Within PBEsol on HSE06 geometries, V_O-V_O in α-Al₂O₃ in No. 167 (charge -1, spin 1/2, about Ci symmetry, nucleus: Al with 5 O at 1.88 to 2.01 Å, 2.82 Å from the atom with the most spin, mean of 2 alike) (remark: the isotropic part lacks core polarization) is found to have a ²⁷Al isotropic hyperfine coupling constant of 420 MHz and an axial part b of the aluminum-27 hyperfine interaction (A∥ = A_iso + 2b) of 11.6 MHz.